## Ti9W9Re8Tc6 intermetallic (Fm-3m), (331) slab
PBEsol results
surface energy σ: 3.44 J/m2

## yttrium bismuth oxide (Y2BiO2) (P-3m1), (01-12) slab
r2SCAN results
surface energy σ: 0.88 J/m2

## NiCuP6 (Pn-3), (110) surface, no spin
r2SCAN results
surface energy σ: 0.70 J/m2

## NaMo2(PO4)3 (R-3c), (01-12) surface
r²SCAN+rVV10 results
surface energy σ: 0.93 J/m2